DFT results

| compound | theory | remark | result |
|---|---|---|---|
| amorphous FeBP (atomic ratio Fe:B:P = 56:25:19) | r2SCAN meta-GGA | a learned potential made the glass | density (d) 6.384 g/cm3; average CN 10.7; average bond length 2.377 angstrom; energy of formation ΔEf -0.0558 eV atom⁻¹ |
| amorphous Co7B3 | r2SCAN meta-GGA | a learned potential made the glass | density (d) 8.079 g/cm3; average CN 12.0; average bond length 2.349 angstrom; energy of formation ΔEf -0.00995 eV atom⁻¹ |
| amorphous Al–La–O (33.2 at.% Al, 6.8 at.% La and 60 at.% O) | r2SCAN+rVV10 | a learned potential made the glass | density (d) 3.939 g/cm3; E-modulus 128 GPa; average cation coordination number 5.01; average bond length 1.987 angstrom; energy of formation ΔEf -3.33 eV atom⁻¹ |
| amorphous Sn–Ge–Zn–In–O (16.1 at.% Sn, 9.5 at.% Ge, 9.2 at.% Zn, 1.8 at.% In and 63.3 at.% O) | r2SCAN+rVV10 | a learned potential made the glass | density (d) 5.916 g/cm3; E-modulus 105 GPa; average cation coordination number 5.15; average bond length 1.999 angstrom; energy of formation ΔEf -1.71 eV atom⁻¹ |
| amorphous CoSiP (atomic ratio Co:Si:P = 78:11:11) | r2SCAN meta-GGA | a learned potential made the glass | density (d) 7.972 g/cm3; average CN 12.1; average bond length 2.490 angstrom; energy of formation ΔEf -0.106 eV atom⁻¹ |
| amorphous GaSe (atomic ratio Ga:Se = 11:89) | r2SCAN+rVV10 | a learned potential made the glass | density (d) 4.324 g/cm3; E-modulus 14.6 GPa; average CN 2.31; average bond length 2.384 angstrom; energy of formation ΔEf -0.0847 eV atom⁻¹ |
| amorphous Al–Hf–La–O–N (21 at.% Al, 14.4 at.% Hf, 3.5 at.% La, 51.9 at.% O and 9.2 at.% N) | r2SCAN+rVV10 | a learned potential made the glass | density (d) 6.302 g/cm3; E-modulus 147 GPa; average cation coordination number 5.30; average bond length 2.038 angstrom; energy of formation ΔEf -3.14 eV atom⁻¹ |
| amorphous Al–Y–K–O (32.2 at.% Al, 5 at.% Y, 4.6 at.% K and 58.2 at.% O) | r2SCAN+rVV10 | a learned potential made the glass | density (d) 3.179 g/cm3; E-modulus 119 GPa; average cation coordination number 5.00; average bond length 2.063 angstrom; energy of formation ΔEf -3.23 eV atom⁻¹ |